Calculated properties

When LaYGe3 (space group Cmcm, orthorhombic) is calculated with r²SCAN, the CIELAB lightness L* is 75, the CIELAB red-green coordinate a* is 3, the CIELAB b* is 1 and the CIELAB chroma is 3. When Y5ScZn6 (space group Cmmm, orthorhombic) is calculated with r²SCAN, the CIELAB lightness L* is 75, the CIELAB red-green coordinate a* is 0.00, the CIELAB b* is 1 and the CIELAB chroma is 1. When Pd8Zn2P (space group P4/mmm) is calculated with r²SCAN, the CIELAB lightness L* is 82, the CIELAB red-green coordinate a* is 1, the CIELAB b* is 4 and the CIELAB chroma is 4. When CuPtSe4 (space group P2/m, monoclinic) is calculated with r²SCAN, the CIELAB lightness L* is 77, the CIELAB red-green coordinate a* is -1, the CIELAB b* is 2 and the CIELAB chroma is 2. We ran r²SCAN on LaNiAgSn2 (space group P4/nmm) and found that its CIELAB lightness L* is 74, its CIELAB red-green coordinate a* is -2, its CIELAB b* is 6 and its CIELAB chroma is 6. We ran r²SCAN on Th7Co3 (space group P63mc, hexagonal) and found that its CIELAB lightness L* is 86, its CIELAB red-green coordinate a* is 1, its CIELAB b* is 2 and its CIELAB chroma is 2. When Zr6Bi2P (space group P-62m) is calculated with r²SCAN, the CIELAB lightness L* is 78, the CIELAB red-green coordinate a* is -2, the CIELAB b* is 13 and the CIELAB chroma is 14. When TiTaS3 (space group P21/m, monoclinic) is calculated with r²SCAN, the CIELAB lightness L* is 63, the CIELAB red-green coordinate a* is 0.00, the CIELAB b* is -1 and the CIELAB chroma is 1. We ran r²SCAN on La2GeN (space group Cmcm) and found that its CIELAB lightness L* is 67, its CIELAB red-green coordinate a* is 1, its CIELAB b* is 1 and its CIELAB chroma is 1. When Mg2RhHg2 (space group I4/mmm, tetragonal) is calculated with r²SCAN, the CIELAB lightness L* is 86, the CIELAB red-green coordinate a* is 0.00, the CIELAB b* is 4 and the CIELAB chroma is 4. When Ru2TaGe (space group I4/mmm, tetragonal) is calculated with r²SCAN, the CIELAB lightness L* is 77, the CIELAB red-green coordinate a* is 0.00, the CIELAB b* is -4 and the CIELAB chroma is 4. When NbRh2Pd (space group P4/mmm, tetragonal) is calculated with r²SCAN, the CIELAB lightness L* is 84, the CIELAB red-green coordinate a* is -1, the CIELAB b* is -1 and the CIELAB chroma is 1. When Sr4AuSb2 (space group R-3m, rhombohedral) is calculated with r²SCAN+rVV10, the CIELAB lightness L* is 63, the CIELAB red-green coordinate a* is 5, the CIELAB b* is -15 and the CIELAB chroma is 16. We ran r²SCAN on Sr2Au4Zn3Ga (space group P-4m2) and found that its CIELAB lightness L* is 88, its CIELAB red-green coordinate a* is 0.00, its CIELAB b* is 1 and its CIELAB chroma is 1. When Co4IrGa5 (space group P4/mmm, tetragonal) is calculated with r²SCAN, the CIELAB lightness L* is 74, the CIELAB red-green coordinate a* is -1, the CIELAB b* is 5 and the CIELAB chroma is 5. We ran r²SCAN on Nb2MoIn (space group P4/mmm, tetragonal) and found that its CIELAB lightness L* is 80, its CIELAB red-green coordinate a* is -1, its CIELAB b* is -3 and its CIELAB chroma is 3. We ran r²SCAN on Mg2Au3Zn4 (space group C2/m, monoclinic) and found that its CIELAB lightness L* is 89, its CIELAB red-green coordinate a* is -1, its CIELAB b* is 2 and its CIELAB chroma is 3. When WMo11 (space group Immm, orthorhombic) is calculated with r²SCAN, the CIELAB lightness L* is 81, the CIELAB red-green coordinate a* is 0.00, the CIELAB b* is -1 and the CIELAB chroma is 1. When La6Co2Al (space group Immm) is calculated with r²SCAN, the CIELAB lightness L* is 81, the CIELAB red-green coordinate a* is 1, the CIELAB b* is 0.00 and the CIELAB chroma is 1. When Ba2PtZn6 (space group P-3m1, trigonal) is calculated with r²SCAN, the CIELAB lightness L* is 84, the CIELAB red-green coordinate a* is -2, the CIELAB b* is 4 and the CIELAB chroma is 5. We ran r²SCAN on Mg6Si2N (space group Fm-3m) and found that its CIELAB lightness L* is 80, its CIELAB red-green coordinate a* is 3, its CIELAB b* is -5 and its CIELAB chroma is 5. We ran r²SCAN on AgAu8Ge2 (space group C2/m, monoclinic) and found that its CIELAB lightness L* is 86, its CIELAB red-green coordinate a* is 0.00, its CIELAB b* is 7 and its CIELAB chroma is 7. We ran r²SCAN on Sc5As4S (space group I4/m) and found that its CIELAB lightness L* is 68, its CIELAB red-green coordinate a* is -1, its CIELAB b* is 0.00 and its CIELAB chroma is 1. When LaPt4In (space group Cmmm, orthorhombic) is calculated with r²SCAN, the CIELAB lightness L* is 82, the CIELAB red-green coordinate a* is -1, the CIELAB b* is 5 and the CIELAB chroma is 5. When Zr3Mn2Ga (space group P4/mmm) is calculated with r²SCAN, the CIELAB lightness L* is 81, the CIELAB red-green coordinate a* is -2, the CIELAB b* is 9 and the CIELAB chroma is 9. We ran r²SCAN on FeRh4AgGa2 (space group P4/mmm, tetragonal) and found that its CIELAB lightness L* is 80, its CIELAB red-green coordinate a* is 0.00, its CIELAB b* is 2 and its CIELAB chroma is 2. When Ti3Au2Ga3 (space group Immm, orthorhombic) is calculated with r²SCAN, the CIELAB lightness L* is 78, the CIELAB red-green coordinate a* is 1, the CIELAB b* is 0.00 and the CIELAB chroma is 1. We ran r²SCAN on ScRh2Cu (space group P4/mmm) and found that its CIELAB lightness L* is 79, its CIELAB red-green coordinate a* is -2, its CIELAB b* is -2 and its CIELAB chroma is 3. When Ca3Pd4In7 (space group C2/m, monoclinic) is calculated with r²SCAN, the CIELAB lightness L* is 86, the CIELAB red-green coordinate a* is -1, the CIELAB b* is 7 and the CIELAB chroma is 7. When FrAuTl2 (space group Cmcm, orthorhombic) is calculated with r²SCAN, the CIELAB lightness L* is 71, the CIELAB red-green coordinate a* is -2, the CIELAB b* is -1 and the CIELAB chroma is 2. When Sr2Pt4Sn3Bi (space group P-4m2, tetragonal) is calculated with r²SCAN, the CIELAB lightness L* is 81, the CIELAB red-green coordinate a* is -1, the CIELAB b* is 13 and the CIELAB chroma is 13. We ran r²SCAN on BaAg6Sn4 (space group P-6m2, hexagonal) and found that its CIELAB lightness L* is 82, its CIELAB red-green coordinate a* is 3, its CIELAB b* is 5 and its CIELAB chroma is 6.